Calculated properties

formula & symmetry & case & method & remark & electron effective mass m* [m_0] \\
\hline
β-zinc pyrovanadate & C2/m, #12 & +1% (010) biaxial strain & DFT-PBEsol & - & 1.33 \\
orthorhombic AlB3N3Sb & Imm2, #44 & - & DFT (LDA) & - & 0.56 \\
LaYAl2O6 & R32 & - & r2SCAN+D3(BJ) & - & 1.16 \\
PbZrO3 & Pm-3m & on the lattice of PbTiO3 & DFT-PBE & - & 0.26 \\
cubic cesium fluorosilicate (Cs2SiF6) & Fm-3m, #225 & - & DFT-r2SCAN & - & 0.52 \\
trigonal calcium nitride fluoride (Ca2NF) & P-3m1, #164 & - & DFT (LDA) & - & 0.37 \\
orthorhombic SrPbZr2O6 & Pmm2, #25 & (010) plane strained biaxially by +1.6%, remaining dimensions unchanged & DFT-PBE & doubtful & 1.29 \\
monoclinic CdMg2ZnS3Se & Cm, #8 & (001) plane strained biaxially by +2.4%, remaining dimensions unchanged & DFT-r2SCAN & - & 0.21 \\
HgBiO2 & C2/m & - & PBE+D3 & - & 0.29 \\
monoclinic hafnia (HfO2) & C2/m, #12 & +1.6% (100) biaxial strain & GLLB-SC & - & 2.21 \\
rhombohedral Cd2Mg3S4Te & R3m, #160 & - & PW91 & - & 0.17 \\
K2TaNbO6 & P4/mmm & at 2 GPa & DFT-PBEsol & doubtful & 0.39 \\
monoclinic GaAl5P6 & Cm, #8 & +2% (100) biaxial strain & GLLB-SC & - & 0.37 \\
rhombohedral LiAgTa2O6 & R3, #146 & -1.5% (0001) biaxial strain & DFT-PBE & - & 0.91 \\
tetragonal HfSn3O8 & I-42m, #121 & at 10 GPa & DFT-r2SCAN & - & 0.27 \\
trigonal ScInN2 & P3m1, #156 & - & DFT (LDA) & - & 0.21 \\